First-principles data

Compound  Symmetry  Functional  Result
rhombohedral Y3Rh7Cu2  R-3m, rhombohedral  r2SCAN  imaginary dielectric function ε2 (interband only) at 0.5 eV 92; imaginary dielectric function ε2 (interband only) at 0.75 eV 80; imaginary dielectric function ε2 (interband only) at 1 eV 69; imaginary dielectric function ε2 (interband only) at 1.25 eV 51; imaginary dielectric function ε2 (interband only) at 1.5 eV 41; imaginary dielectric function ε2 (interband only) at 2 eV 26
LaZn5  Cmmm  r2SCAN  imaginary dielectric function ε2 (interband only) at 3 eV 12; imaginary dielectric function ε2 (interband only) at 5 eV 5.6
rhombohedral La3Pt7Au2  R-3m, rhombohedral  r2SCAN  imaginary dielectric function ε2 (interband only) at 3 eV 14; imaginary dielectric function ε2 (interband only) at 5 eV 8.4
La2Mo2Ge2C  C2/m  r2SCAN  imaginary dielectric function ε2 (interband only) at 0.5 eV 32; imaginary dielectric function ε2 (interband only) at 0.75 eV 30; imaginary dielectric function ε2 (interband only) at 1 eV 23; imaginary dielectric function ε2 (interband only) at 1.25 eV 22; imaginary dielectric function ε2 (interband only) at 1.5 eV 21; imaginary dielectric function ε2 (interband only) at 2 eV 20
cubic Mg2AgAu  Fm-3m, cubic  r2SCAN  imaginary dielectric function ε2 (interband only) at 0.5 eV 36; imaginary dielectric function ε2 (interband only) at 0.75 eV 14; imaginary dielectric function ε2 (interband only) at 1 eV 16; imaginary dielectric function ε2 (interband only) at 1.25 eV 22; imaginary dielectric function ε2 (interband only) at 1.5 eV 18; imaginary dielectric function ε2 (interband only) at 2 eV 24
tetragonal BaZn3Ga4  P4/mmm, tetragonal  r2SCAN  imaginary dielectric function ε2 (interband only) at 3 eV 16; imaginary dielectric function ε2 (interband only) at 5 eV 4.3
orthorhombic YMg5Ag2  Immm, orthorhombic  r2SCAN  imaginary dielectric function ε2 (interband only) at 3 eV 8.1; imaginary dielectric function ε2 (interband only) at 5 eV 1.9
monoclinic La4Mg3Ir2  P2/m, monoclinic  r2SCAN  imaginary dielectric function ε2 (interband only) at 0.5 eV 83; imaginary dielectric function ε2 (interband only) at 0.75 eV 52; imaginary dielectric function ε2 (interband only) at 1 eV 36; imaginary dielectric function ε2 (interband only) at 1.25 eV 25; imaginary dielectric function ε2 (interband only) at 1.5 eV 19; imaginary dielectric function ε2 (interband only) at 2 eV 18